Calculated properties

Calculations on a neutral tungsten-on-tellurium antisite defect (site 1 of 4) in Mo3 S4 Te4 W1 (Cm, #8) (periodic cell with 24 atoms) with mTASK yield a theoretical HOMO-LUMO gap of 0.064 eV. Calculations on a neutral missing selenium atom (site 3 of 3) in Mo2 Se3 Te1 (R3m, #160) (24-atom host supercell, chemical potentials taken from the elemental phases) with MACE-MPA-0 (machine-learned potential) (remark: doubtful: it includes the strain energy of another functional's geometry) yield an E_f of 2.64 eV.